Computed values

DFT-r2SCAN gives CaLaNi (Cmcm) a Ni–Ni nearest-neighbor distance of 2.65 Å, a NN La–Ni separation of 2.91 Å and a NN Ca–Ni separation of 3.34 Å.